When n-type carriers in Ag2PdF6 (space group P42/mnm) is calculated with HSE06 with spin–orbit coupling, the thermoelectric power at 600 K and a carrier density of 1e+18 cm⁻³ is -706 μV K⁻¹, the thermoelectric power at 600 K and a carrier density of 1e+19 cm⁻³ is -508 μV K⁻¹, the thermoelectric power at 600 K and a carrier density of 1e+20 cm⁻³ is -309 μV K⁻¹ and the thermoelectric power at 600 K and a carrier density of 1e+21 cm⁻³ is -115 μV K⁻¹.
When chalcopyrite silver indium sulfide (space group I-42d) is calculated with r2SCAN with spin–orbit coupling (remark: The undoped crystal's own electrons and holes change the coefficient by 10 μV/K or more up to 10¹⁸ per cm³ at 900 K, and the second set's often at heavier doping and lower temperature too. Those values hang on the gap, and on giving electrons and holes the same relaxation time. r2SCAN usually makes a gap too narrow. HSE06 gives these bands a gap of 1.48 eV), the Seebeck coefficient at zero doping and T = 600 K is -515 μV K⁻¹ and the Seebeck coefficient at zero doping and T = 900 K is -352 μV K⁻¹.
We ran r2SCAN and r2SCAN+rVV10 on Pd3As2S8 (space group P-3m1) and found that its ε(0) is 8.3.
When p-type carriers in CuGaCOCl4 (space group P-1) is calculated with HSE06 with spin–orbit coupling (remark: The holes are so heavy that they may hop rather than move in bands, which the calculation assumes), the thermoelectric power at 900 K and a carrier density of 1e+18 cm⁻³ is 829 μV K⁻¹, the thermoelectric power at 900 K and a carrier density of 1e+19 cm⁻³ is 630 μV K⁻¹, the thermoelectric power at 900 K and a carrier density of 1e+20 cm⁻³ is 432 μV K⁻¹ and the thermoelectric power at 900 K and a carrier density of 1e+21 cm⁻³ is 232 μV K⁻¹.
When Hf3N (space group P6322) is calculated with PBEsol with spin–orbit coupling, the temperature coefficient of resistivity at 300 K is 0.37 % per K, the specific electrical resistance at 77 K is 10 uOhm cm, the 300 K resistivity of a 8 nm line along the most conductive of the three axes is 61 uOhm cm, the electronic mean free path λ at T = 300 K weighted by contribution to the current is 6.8 nm, the transport relaxation time τtr (Drude model, 300 K) is 19 fs and the carrier thermal conductivity at 300 K according to the Wiedemann–Franz law is 12 W/m·K.
When Ca2VO4 (space group I-42d) is calculated with r2SCAN+U (remark: without LO-TO splitting), the highest phonon wavenumber at q = 0 (without LO–TO splitting) is 743 cm⁻¹.
We ran DFT (r2SCAN) on tetragonal yttrium oxychloride (600 K) and found that its phonon frequency at which cumulative κ_lat reaches 50% of the total is 106 cm⁻¹ and its phonon frequency at which cumulative κ_lat reaches 90% of the total is 449 cm⁻¹.
We ran hybrid DFT (HSE06) on C6H12MgO14P2 (space group P-1) and found that its high-frequency dielectric constant is 2.47, its refractive index (RI) is 1.57, its birefringence Δn is 0.164, its reflectance in the transparent region below the gap is 0.049 and its electronic polarizability is 24.7 Å³ per formula unit.